Task: estimate the r2SCAN+rVV10 result for charge-compensated Gd/Si co-doped polar orthorhombic HfO2 (Pca2_1) with Gd on 12.5% and Si on 6.25% of cation sites and vacancies on 3.12% of O sites (stress-free, single Hf26Gd4Si2O62 special quasirandom structure, collective polarization reversal through the Pbcm intermediate with oxygen crossing the cation planes) (remark: not checked against measurements; the polar phase is strongly distorted).
Answer: polarization switching barrier 191.6 meV per formula unit, energy difference between the reversed and initial states at fixed dopant positions 32.5 meV per formula unit and Ps along c (ΔP/2) 75.7 μC/cm²